DFT results

α-cristobalite SiO2(101) with 4.9 single silanols per nm², reaction Ni(CO)4 → Ni(CO)3* + CO (neutral ligand's displacement), 1.63 nm² cell; RPBE//r²SCAN+rVV10 (remark: not checked against measurements); adsorption energy before reaction (negative if bound) 0.26 eV; reaction energy (from the separated reactants to the separated products) 1.15 eV; reaction energy (from the separated reactants to the separated products, at the best site found) 1.15 eV; reaction energy (from the separated reactants to the adsorbed products, before desorption) 1.37 eV; desorption energy of the gaseous product -0.22 eV
Ge(110), with one H on each top Ge atom, etch step F2(g) → 2 F (together on the site's own Ge), with the surface's Ge-Ge (the named bond) and Ge-F parted, and Ge-F formed (the first reaction of F2 near the Ge-Ge back bond of (*Ge)(*GeH)2GeF), 1.36 nm² cell; RPBE//r²SCAN+rVV10 (remark: not checked against measurements); adsorption energy before reaction (negative if bound) -0.01 eV; reaction energy (from the separated reactants to the product) -5.55 eV